Computed values

* Sr1 Tl7 (Fm-3m): r²SCAN total magnetic moment per atom 0.0 μB per atom
* O4 Y2 (C2/m): an optimally tuned hybrid (PBE-based) tuned short-range exact-exchange admixture 34.1 %, Wannier spread Ω of the orbital used for tuning 1.91 Å²